DFT results

formula; symmetry; case; method; remark; result
SiSn; I2_13, cubic; (001) slab, 14.3 Å film, hydrogen-capped; SCAN+rVV10; -; work function 4.39 eV
Ga8Se3S5; P3m1, trigonal; neutral V_{S} defect (site 3 of 5), 48-atom cell; HSE06+D3; -; "calculated widest gap near the Fermi level 1.159 eV; calculated gap between filled and empty levels 1.159 eV"
Sc4PdNi3; R-3m; (10-10) surface, 5.2 Å film; HSEsol; -; density of states within about 0.2 eV of the Fermi level 0.499 states/eV per atom
Zn5MnHf6; Immm, orthorhombic; -; SevenNet-l3i5 (machine-learned potential); without LO-TO splitting; top optical phonon 180 cm⁻¹
SnSc3CN; P-3m1, trigonal; -; HSE06 hybrid DFT; doubtful; density of states within about 0.4 eV of the Fermi level 0.292 states/eV per atom
Ga2CuTi6; P-62m, hexagonal; -; HSE06 hybrid DFT; -; "density of states within about 0.4 eV of the Fermi level 0.714 states/eV per atom; shear modulus (Hill average) 76.06 GPa; Young's modulus (Hill average) 192.6 GPa; elastic constant C11 231.7 GPa; elastic constant C12 104.8 GPa; elastic constant C13 86.09 GPa"
Ga3PdPt4Sr2; P-4m2, tetragonal; Si_{Ga} defect (8-fold site), 1 in 12; r²SCAN-L; -; density of states within about 0.4 eV of the Fermi level 0.433 states/eV per atom
CoTa5; Cmmm, orthorhombic; -; HSE06 hybrid DFT; -; density of states within about 0.2 eV of the Fermi level 0.706 states/eV per atom
VMg3O4; Pm-3m, cubic; neutral vanadium-on-Mg antisite, 32-atom cell; HSE06 hybrid DFT; -; "calculated widest gap near the Fermi level 2.614 eV; calculated gap between filled and empty levels 2.614 eV; net spin moment of the cell 3 μB; largest spin moment on one atom 2.613 μB"
Al3Rh2Nb; P4/mmm, tetragonal; (110) slab, 4.2 Å film; MS-PBEl; -; density of states within about 0.2 eV of the Fermi level 0.427 states/eV per atom
Cd2MgSTe2; Cm, monoclinic; Hg_{Cd} defect (site 3 of 4), 1 in 12; HSE06 hybrid DFT; -; "calculated widest gap near the Fermi level 1.580 eV; calculated gap between filled and empty levels 1.580 eV"
Ti2Hf3C5; Immm, orthorhombic; neutral V_{C} defect (site 3 of 3), 30-atom cell; r2SCAN meta-GGA; -; "mean outward shift of the defect site's first shell of neighbours 0.124 Å; largest shift of a host atom 0.152 Å"
SnCa2Sb2; C2/m, monoclinic; -; r2SCAN meta-GGA; -; density of states within about 0.4 eV of the Fermi level 0.348 states/eV per atom
Ga4Ru4CaSr7; R3m, rhombohedral; -; PET-OMAD-S (machine-learned potential); -; elastic Debye temperature 217.0 K
AlIn5N2As4; P3m1, trigonal; Sn_{As} defect (site 1 of 4), 1 in 12; BLYP; -; density of states within about 0.4 eV of the Fermi level 0.141 states/eV per atom
Sn2InAu4; Pbam, orthorhombic; Zn_{In} defect, 1 in 4; r²SCAN+rVV10; doubtful; density of states within about 0.4 eV of the Fermi level 0.285 states/eV per atom